Simulation summary

rev-vdW-DF2 gives the band of the Ge-C stretch of CH3 bonded to Ge (one mode per cell) at the reacting site after the step SiH3CH3(g) → SiH3* + CH3* (at neighbouring atoms of two dimers in one row (bare Ge and bare Ge)) on H/Si(001)-(2×1) (fully covered apart from the reacting sites) (2.4 nm² cell) (remark: the product may have lower forms) an ω_harm of 546 cm⁻¹.